First-principles data

When the (112) surface of TaPd2Pt in I4/mmm is calculated with r2SCAN meta-GGA, the workfunction is 4.96 eV.
When the (010) surface of PtAu3H2 in Cmcm is calculated with r2SCAN+D4, the workfunction is 4.67 eV.
When LuZnHfN3 in R3m (temperature: 300) is calculated with Boltzmann equation in r2SCAN+rVV10, the average lattice thermal conductivity at 300 K (r2SCAN+rVV10) is 12.7 W/m-K, the lowest directional κL at 300 K (r2SCAN, phonon BTE) is 9.33 W/m-K, the ratio of largest to smallest principal lattice thermal conductivity at 300 K from the phonon Boltzmann equation at the r²SCAN level is 1.54, the r2SCAN Boltzmann-equation mean phonon linewidth relative to frequency at 300 K is 1.80 % and the coherence fraction κC/(κP + κC) at 300 K from r2SCAN BTE calculations is 2.00 %.
We ran DD-r2SCANH with spin-orbit coupling on CsVWO6 in Cc and found that its DD-r2SCANH minimum direct gap minus fundamental gap is 0.15 eV.